DFT results

HfZrS4, two-dimensional (2D) nanosheet by PW91 → electron affinity χ 5.29 eV
rhombohedral CdBe3SSe3 in R3m by PET-OMAD-S+D3(BJ) (machine-learned potential) (remark: without LO-TO splitting) → highest-frequency Γ mode without LO–TO splitting 547 cm⁻¹
cubic barium metaplumbate in Pm-3m by r²SCAN (remark: doubtful: it includes the strain energy of another functional's geometry) → formation energy per atom -1.94 eV per atom
BeGa2O4 in P21/m, +2.4% biaxial strain in the (001) plane by GGA-PBE → minimum optical phonon frequency ω_min at the Γ point (imaginary modes negative) 78.87 cm⁻¹